Simulation summary

At the r²SCAN level, calcite-type InBO₃ (R3̄c) shows a formation energy of -2.3 eV/atom.
According to HSE06 + spin-orbit coupling, TiInCuS₄ (Imma) has a undoped Seebeck coefficient (300 K) of 42 μV/K, a undoped Seebeck coefficient (600 K) of -26 μV/K and a undoped Seebeck coefficient (900 K) of -25 μV/K.
According to r2SCAN+U and HSE06, CrMn₂Pb₂O₉ (P1̄) has a strongest infrared line of 470 cm-1, a strongest infrared line's intensity of 1466 km/mol, a total infrared intensity of 12324 km/mol and a highest polar longitudinal frequency of 977 cm-1.
According to r²SCAN, InPS₄ (I4̄) (remark: without LO-TO splitting) has a highest zone-center phonon frequency of 547 cm-1.